A surface Ru atom (bonded to H, 6 Al and 4 Ru; level with the adsorbate-free surface's top heavy atom) beside reacted (benzene)(1,3-cyclohexadiene)ruthenium (split into C12H13Ru (on Al and Ru) and H (on Ru)) on pristine RuAl(110) (1.00 nm⁻² coverage) was studied in r2SCAN ΔSCF on r2SCAN+rVV10 geometries (remark: its lab check passed, but had no case like this; other products may be lower), where its Ru 3d5/2 chemical shift referenced to the substrate's own Ru 3d5/2 line equals -0.05 eV, its Ru 3d5/2 BE shift from the substrate line (initial-state part only) equals 0.06 eV and its screening component of the substrate-referenced ruthenium 3d5/2 binding-energy shift equals -0.11 eV.